Simulation summary

Compound  Symmetry  Case  Functional  Remark  Electronic density of states near the Fermi level (within about 0.2 eV) [states/eV per atom]
Be6NiZn  R-3m  (11-20) surface, 7.3 Å film  SG4  -  0.277
ordered Ba$_{0.5}$Ca$_{0.5}$ (100) surface  P4/nmm, no. 129  7.0 Å thick film  r2SCAN meta-GGA  -  1.395
Ba1 Co2 Si2  I4/mmm, no. 139  -  HSE06 hybrid DFT  -  0.205
Mg5 Pd2 Sr1  Immm, no. 71  -  WC  -  0.501
Cu4 Ga2 Sc1 Zr1 (11-20) surface  P-6m2, no. 187  8.3 Å thick film  BEEF-vdW  -  0.816
Ca2 Ir2 Ni1 (100) surface  Immm, no. 71  10.8 Å thick film  r2SCAN meta-GGA  doubtful  0.709
Hf1 N1 Zr2 (010) surface  Immm, no. 71  10.9 Å thick film  r2SCAN meta-GGA  -  0.672
La2 Pt1 Si2 (010) surface  C2/m, no. 12  4.3 Å thick film  r2SCAN meta-GGA  -  0.720
Ti3GaAl2  -  (100) film, about 8 Å thick ({112} on the underlying tetragonal axes), with Ge for the outermost Al  WC+SOC  -  1.008
Al1 Ga1 Mg4 Pd2 (11-20) surface  P-6m2, no. 187  10.9 Å thick film  DFT (PBEsol)  -  0.518
Cr4 V5 Zn1 (110) surface  P4/mmm, no. 123  4.1 Å thick film  DFT (PBEsol)  -  1.272
C3 Ti2 Zr1 (100) surface  I4/mmm, no. 139  9.4 Å thick film  r2SCAN meta-GGA  -  0.304
Ba1 Cu1 Mg1 (101) surface  P4/nmm, no. 129  7.8 Å thick film  r2SCAN meta-GGA  -  0.709
In3PAs2  P-3m1  (10-10) surface, 13.7 Å film  HSE06 hybrid DFT  -  0.376
PtCu2  P-3m1  -  r2SCAN+D3(BJ)-ATM+SOC  -  0.360
Hf4AuGeN2  P-6m2  -  r2SCAN+SOC  -  0.335